{"formula": "a shorted capacitor of polar (Pca21) ZrO2 (001) between Mo-ended MoN(0001) electrodes", "case": "8 cation planes thick, NiAs-type MoN strained to fit the film, abrupt single-domain model, polarization counted from cubic fluorite, planes counted from the interface that the polarization points away from", "xc": "r2SCAN+rVV10", "remark": "not checked against measurements; the electrode is strained by up to 7.6%", "mean cation Bader charge q_Bader in cation plane 1 [e]": 2.49, "mean cation Bader charge q_Bader in cation plane 2 [e]": 2.68, "mean cation Bader charge q_Bader in cation plane 3 [e]": 2.68, "mean cation Bader charge q_Bader in cation plane 4 [e]": 2.68, "mean cation Bader charge q_Bader in cation plane 5 [e]": 2.68, "mean cation Bader charge q_Bader in cation plane 6 [e]": 2.68}
{"formula": "wurtzite-type GaN(0001) layer contacted on both sides by grounded MoSi2(110) electrodes", "case": "8 cation planes thick, tetragonal MoSi2 strained to fit the film, single domain, planes counted from the interface that the polarization points away from", "xc": "r2SCAN+rVV10", "remark": "not checked against measurements; the electrode is strained by up to 5.8%; an electrode reconstructed; an interface reacted", "mean cation Bader charge q_Bader in cation plane 1 [e]": 1.60, "mean cation Bader charge q_Bader in cation plane 2 [e]": 1.62, "mean cation Bader charge q_Bader in cation plane 3 [e]": 1.62, "mean cation Bader charge q_Bader in cation plane 4 [e]": 1.62, "mean cation Bader charge q_Bader in cation plane 5 [e]": 1.62, "mean cation Bader charge q_Bader in cation plane 6 [e]": 1.62}
{"formula": "a shorted capacitor of tetragonal (P4mm) BaTiO3 (001) between Pt(001) electrodes", "case": "17 cation planes thick, ending in BaO, at -3% biaxial strain, fcc Pt strained to fit the film, single domain, planes counted from the interface that the polarization points away from", "xc": "r2SCAN+rVV10", "remark": "not checked against measurements; an interface reacted", "mean cation Bader charge q_Bader in cation plane 1 [e]": 1.52, "mean cation Bader charge q_Bader in cation plane 2 [e]": 2.25, "mean cation Bader charge q_Bader in cation plane 3 [e]": 1.56, "mean cation Bader charge q_Bader in cation plane 4 [e]": 2.26, "mean cation Bader charge q_Bader in cation plane 5 [e]": 1.56, "mean cation Bader charge q_Bader in cation plane 6 [e]": 2.26}
{"formula": "TiN/AlN/TiN stack in short circuit ((0001)-oriented wurtzite film, Ti-terminated (111) electrodes)", "case": "single-domain slab with 10 cation planes, rock-salt-structured TiN strained to match it, abrupt contacts, planes indexed in the direction of the polarization", "xc": "r2SCAN+rVV10", "remark": "not checked against measurements", "mean cation Bader charge q_Bader in cation plane 1 [e]": 2.39, "mean cation Bader charge q_Bader in cation plane 2 [e]": 2.40, "mean cation Bader charge q_Bader in cation plane 3 [e]": 2.40, "mean cation Bader charge q_Bader in cation plane 4 [e]": 2.40, "mean cation Bader charge q_Bader in cation plane 5 [e]": 2.40, "mean cation Bader charge q_Bader in cation plane 6 [e]": 2.40}
{"formula": "a shorted capacitor of polar (Pca21) Hf0.5Zr0.5O2 (111) between Ru(0001) electrodes", "case": "6 cation planes thick, ordered alloy, hcp Ru strained to fit the film, abrupt single-domain model, polarization counted from cubic fluorite, with 1 O removed for each outermost cation at its top interface, polarized toward the top interface, planes counted from the interface that the polarization points away from", "xc": "r2SCAN+rVV10", "remark": "not checked against measurements", "mean cation Bader charge q_Bader in cation plane 1 [e]": 2.56, "mean cation Bader charge q_Bader in cation plane 2 [e]": 2.67, "mean cation Bader charge q_Bader in cation plane 3 [e]": 2.67, "mean cation Bader charge q_Bader in cation plane 4 [e]": 2.67, "mean cation Bader charge q_Bader in cation plane 5 [e]": 2.66, "mean cation Bader charge q_Bader in cation plane 6 [e]": 2.01}
{"formula": "capacitor stack at 0 V (film: wurtzite Al0.67Sc0.33N (0001), both electrodes: B-terminated TiB2 (0001))", "case": "8 cation planes thick, ordered alloy with zigzag chains of the rarer cation, AlB2-type TiB2 strained to fit the film, abrupt single-domain model, planes counted from the interface that the polarization points away from", "xc": "r2SCAN+rVV10", "remark": "not checked against measurements; the electrode is strained by up to 6.8%; an electrode reconstructed", "mean cation Bader charge q_Bader in cation plane 1 [e]": 2.23, "mean cation Bader charge q_Bader in cation plane 2 [e]": 2.23, "mean cation Bader charge q_Bader in cation plane 3 [e]": 2.23, "mean cation Bader charge q_Bader in cation plane 4 [e]": 2.23, "mean cation Bader charge q_Bader in cation plane 5 [e]": 2.23, "mean cation Bader charge q_Bader in cation plane 6 [e]": 2.22}
{"formula": "orthorhombic (Pca2_1) Hf0.5Zr0.5O2(001) ferroelectric capacitor with Mo(110) electrodes at zero bias", "case": "8 cation planes thick, ordered alloy, bcc Mo strained to fit the film, abrupt single-domain model, polarization counted from cubic fluorite, with 1 O added for each outermost cation at its top interface, polarized away from the top interface, planes counted from the interface that the polarization points away from", "xc": "r2SCAN+rVV10", "remark": "not checked against measurements", "mean cation Bader charge q_Bader in cation plane 1 [e]": 2.65, "mean cation Bader charge q_Bader in cation plane 2 [e]": 2.67, "mean cation Bader charge q_Bader in cation plane 3 [e]": 2.67, "mean cation Bader charge q_Bader in cation plane 4 [e]": 2.67, "mean cation Bader charge q_Bader in cation plane 5 [e]": 2.67, "mean cation Bader charge q_Bader in cation plane 6 [e]": 2.67}
{"formula": "short-circuited LaNiO3/BaTiO3/LaNiO3 (001) capacitor with a tetragonal P4mm film and NiO2-terminated electrodes", "case": "17 cation planes thick, ending in BaO, cubic perovskite LaNiO3 strained to fit the film, abrupt single-domain model, planes counted from the interface that the polarization points away from", "xc": "r2SCAN+rVV10", "remark": "not checked against measurements", "mean cation Bader charge q_Bader in cation plane 1 [e]": 1.57, "mean cation Bader charge q_Bader in cation plane 2 [e]": 2.29, "mean cation Bader charge q_Bader in cation plane 3 [e]": 1.56, "mean cation Bader charge q_Bader in cation plane 4 [e]": 2.30, "mean cation Bader charge q_Bader in cation plane 5 [e]": 1.56, "mean cation Bader charge q_Bader in cation plane 6 [e]": 2.30}
{"formula": "short-circuited TiB2(0001)/HfO2(001)/TiB2(0001) capacitor with a polar Pca2_1 film and B-terminated electrodes", "case": "monodomain film of 8 cation layers, abrupt interfaces, TiB2 in the AlB2 structure strained to match it, cubic fluorite as the nonpolar reference, layer 1 at the tail of the polarization vector", "xc": "r2SCAN+rVV10", "remark": "not checked against measurements", "mean cation Bader charge q_Bader in cation plane 1 [e]": 2.57, "mean cation Bader charge q_Bader in cation plane 2 [e]": 2.65, "mean cation Bader charge q_Bader in cation plane 3 [e]": 2.65, "mean cation Bader charge q_Bader in cation plane 4 [e]": 2.65, "mean cation Bader charge q_Bader in cation plane 5 [e]": 2.65, "mean cation Bader charge q_Bader in cation plane 6 [e]": 2.66}
{"formula": "Pca2_1 Hf0.5Zr0.5O2(001) ferroelectric capacitor with IrAl(110) top and bottom electrodes in short circuit", "case": "8 cation planes thick, ordered alloy, CsCl-type IrAl strained to fit the film, abrupt single-domain model, polarization counted from cubic fluorite, planes counted from the interface that the polarization points away from", "xc": "r2SCAN+rVV10", "remark": "not checked against measurements", "mean cation Bader charge q_Bader in cation plane 1 [e]": 2.54, "mean cation Bader charge q_Bader in cation plane 2 [e]": 2.67, "mean cation Bader charge q_Bader in cation plane 3 [e]": 2.67, "mean cation Bader charge q_Bader in cation plane 4 [e]": 2.67, "mean cation Bader charge q_Bader in cation plane 5 [e]": 2.67, "mean cation Bader charge q_Bader in cation plane 6 [e]": 2.67}
{"formula": "short-circuited IrO2(100)/HfO2(001)/IrO2(100) capacitor with a polar Pca2_1 film and O-terminated electrodes", "case": "8 cation planes thick, rutile IrO2 strained to fit the film, abrupt single-domain model, polarization counted from cubic fluorite, planes counted from the interface that the polarization points away from", "xc": "r2SCAN+rVV10", "remark": "not checked against measurements; the electrode is strained by up to 5.1%; the film became distorted at an interface", "mean cation Bader charge q_Bader in cation plane 1 [e]": 2.64, "mean cation Bader charge q_Bader in cation plane 2 [e]": 2.66, "mean cation Bader charge q_Bader in cation plane 3 [e]": 2.66, "mean cation Bader charge q_Bader in cation plane 4 [e]": 2.66, "mean cation Bader charge q_Bader in cation plane 5 [e]": 2.66, "mean cation Bader charge q_Bader in cation plane 6 [e]": 2.65}
{"formula": "a shorted capacitor of polar (Pca21) Hf0.5Zr0.5O2 (001) between N-ended WN(0001) electrodes", "case": "8 cation planes thick, ordered alloy, NiAs-type WN strained to fit the film, abrupt single-domain model, polarization counted from cubic fluorite, planes counted from the interface that the polarization points away from", "xc": "r2SCAN+rVV10", "remark": "not checked against measurements; the electrode is strained by up to 7.2%; the relaxation didn't fully converge; an electrode reconstructed", "mean cation Bader charge q_Bader in cation plane 1 [e]": 2.64, "mean cation Bader charge q_Bader in cation plane 2 [e]": 2.66, "mean cation Bader charge q_Bader in cation plane 3 [e]": 2.66, "mean cation Bader charge q_Bader in cation plane 4 [e]": 2.66, "mean cation Bader charge q_Bader in cation plane 5 [e]": 2.67, "mean cation Bader charge q_Bader in cation plane 6 [e]": 2.67}